the gas-phase abstraction Co(EtCp)2 + H → Co(cyclo[C(CH2CH2)CHCHCHCH])(EtCp) + H2 / ωB97X-D3(BJ) / triplet-path activation entropy from the free reactants (298 K, 1 bar) -89.8 J/(mol K) / zero-point energy contribution to the activation enthalpy relative to the separated reactants on the triplet pathway -7.0 kJ mol⁻¹
the gas-phase abstraction Ir(Me-amd)(CO)2 + OH → Ir(CH3NC(CH2)NCH3)(CO)2 + H2O, Me-amd: N,N'-dimethylacetamidinate / ωB97X-D3(BJ) / doublet TS entropy relative to isolated reactants (T = 298 K, p = 1 bar) -186.5 J/(mol K) / ZPE(TS) − ΣZPE(isolated reactants) for the doublet path 3.5 kJ mol⁻¹
gas-phase reaction Hf(CH3)2Cp2 + Si(OH)3(Si(OH)3) → Hf(Si(OH)3)(CH3)2Cp + Si(OH)3(cyclo[CHCHCHCHCH]), second reactant: a molecular model of an oxygen vacancy, which is an Si-Si bond; surface modeled: silica / ωB97X-D3(BJ) (remark: another of the model's groups binds in the highest saddle, which may lie too low) / Δ‡S at 298 K and 1 bar (singlet PES, referenced to separated reactants) -226.9 J/(mol K) / ZPVE term in the enthalpy barrier for the singlet channel with respect to infinitely separated reactants 4.9 kJ mol⁻¹
gas-phase proton-transfer reaction Hf(CH3O)(NH2)3 + NH3 → Hf(NH2)4 + CH3OH / ωB97X-D3(BJ) / Δ‡S at 298 K and 1 bar (singlet PES, referenced to separated reactants) -156.7 J/(mol K) / ZPVE term in the enthalpy barrier for the singlet channel with respect to infinitely separated reactants -1.7 kJ mol⁻¹
the gas-phase oxidative addition Ru(CH2CHCH2)2 + CH3CH2I → Ru(CH2CHCH2)2(C2H5)I / ωB97X-D3(BJ) / Δ‡S at 298 K and 1 bar (singlet PES, referenced to separated reactants) -197.7 J/(mol K) / ZPVE term in the enthalpy barrier for the singlet channel with respect to infinitely separated reactants 5.8 kJ mol⁻¹